PBE0-D3(BJ) run on the gas-phase reaction TiF4(AsH3) → TiF4 + AsH3 finished: d(Ti-As) to the leaving ligand in the reactant = 3.098 Å, total Wiberg-Mayer bond order to the leaving ligand = 0.19, relaxed force constant of the dissociating bond = 10 N/m, Bader charge of the leaving ligand in the reactant = 0.08 e, bond snapping energy (electronic, unrelaxed fragments) = 33 kJ mol⁻¹